DFT results

According to rev-vdW-DF2, the band of the O-H stretch of hydrogen-bonded OH bonded to Si (one mode per cell) at the reacting site after the step Hf-O-H* + TiCl4 → Hf-O-TiCl3* + HCl (earlier: HfCl4 binds at O-H and loses Cl as HCl, then H2O replaces the grafted group's Cl with OH, releasing HCl (three times)) on hydroxylated α-cristobalite SiO2(101) (single silanols, 4.9 OH/nm²) (1.6 nm² surface cell) (remark: such values missed their lab check in r2SCAN+rVV10; the product may have lower forms) has a harmonic vibrational wavenumber ν̃ of 3385 1/cm.